First-principles data

With mBEEF, we obtain for Mg2TiAu3 [P4/mmm] (remark: doubtful: it includes the strain energy of another functional's geometry) a formation energy from the elements of -0.7 eV per atom.